DFT results

- trigonal germanium oxide (P3$_2$21), at 9 GPa: PBE0@PBE calculated smallest direct gap 6.072 eV [experiment: GeO2 (hexagonal, quartz type, P3121) at ambient pressure: band gap 6.6 eV]
- monoclinic GaIn$_4$P$_5$ (Cm), -3% biaxial strain in the (010) plane: DFT-LDA longest In–X distance (X = first-shell neighbor) 2.499 angstrom, strain perpendicular to the (010) plane 2.364 %
- rhombohedral Al$_4$InN$_5$ (R$\bar{3}$m), -1.5% biaxial strain in the (0001) plane: GGA-PBEsol strain perpendicular to the (0001) plane 0.397 %
- trigonal SeTeZn$_2$ (P3m1): Stillinger-Weber (force field) (remark: without LO-TO splitting) highest optical phonon frequency at Γ 314 cm^-1
- tetragonal BCFeLu (P4mm): GGA-PBEsol V/N 11.2 Å^3/atom
- rhombohedral GaInO$_6$Zn$_3$ (R3m): r2SCAN meta-GGA V/N 12.2 Å^3/atom
- rock salt indium(III) nitride (Fm$\bar{3}$m): vdW-DF2 isotropic shear modulus μ (Hill approximation) 74.01 GPa, VRH-averaged elastic modulus E 180.2 GPa, elastic tensor component C$_{11}$ 175.6 GPa, elastic tensor component C$_{12}$ 71.51 GPa, elastic tensor component C$_{44}$ 93.72 GPa, polycrystalline Poisson's ratio ν (Hill average) 0.217
- hexagonal tungsten sulfide selenide (P$\bar{6}$m2), -2.25% uniaxial strain along [11-20]: GGA-PBE (remark: doubtful) m$_e$* 0.54 m_0
- KBiTi2O6 (P4/mmm): HSEsol calculated band gap 3.30 eV [experiment: K0.5Bi0.5TiO3 (alloy, P4mm): optical gap 3.01 eV (ceramic, direct-gap Tauc plot, UV-visible Tauc plot)]
- δ-ferrous selenide, -0.75% biaxial strain in the (0001) plane: revTPSS net magnetic moment μ 1.20 μB/atom
- trigonal GaInO$_6$Sc$_2$ (P$\bar{3}$m1): HSE06 hybrid DFT calculated band gap 3.50 eV
- TaTiCo6Al4 (Pmm2): rev-vdW-DF2 net magnetic moment μ 0.23 μB/atom